Simulation summary

r2SCAN meta-GGA gives a neutral Se monovacancy in Au1 S2 Sc4 Se1 (#10) (32-site supercell, all Δμ = 0 relative to the elemental phases) a formation energy E$_f$ of 4.03 eV. HSE06+D3 predicts that an ultrathin sheet of Bi1 H1 O6 Se2 (#9) (3-layer-thick film) (remark: doubtful) has an electron affinity of 1.88 eV. DFT-LDA predicts that a (0001)-oriented surface of elemental iron (#166) (d$_{slab}$ = 3.9 Å) has an E$_{vac}$ − E$_F$ of 5.37 eV. Experimentally, Fe (β, bcc, Im-3m) has a work function of 4.48 eV (below about 910 C transition, thermionic). PET-OMat-S (machine-learned potential) predicts that Cd1 Pb1 Se3 Sn1 (#5) has a mean atomic volume of 27.3 Å3/atom. DFT (PBEsol) predicts that Ag7 In3 (#12) has a density of electronic states g(E) within roughly 0.2 eV on either side of the Fermi level of 0.262 states/eV per atom. HISS gives a (010)-oriented surface of Bi1 Co1 Cu1 In1 (#26) (d$_{slab}$ = 11.0 Å) a density of electronic states g(E) within roughly 0.2 eV on either side of the Fermi level of 0.312 states/eV per atom. DFT (PBEsol) gives Co4 Ni5 Pt4 Rh1 (#6) a calculated band gap of 0.00 eV. optPBE-vdW predicts that a (11$\bar{2}$0)-oriented surface of Mo3 W4 (#160) (d$_{slab}$ = 11.1 Å) (remark: doubtful: it includes the strain energy of another functional's geometry) has a surface energy of 3.16 J m-2.